First-principles data

formula  symmetry  case  theory  remark  result
orthorhombic gallium aluminum nitride GaAl6N7  Imm2, orthorhombic  point defect C_N (site 1 of 4), with 14.3% carbon  r2SCAN+SOC  doubtful  net spin moment of the cell 0.240 μB; largest spin moment on one atom 0.080 μB; largest orbital moment on one atom, in size 0.000 μB
magnesia  -  point defect Pt_Mg, 1 out of 27  GGA-PBEsol  -  net spin moment of the cell 2 μB; largest spin moment on one atom 1.206 μB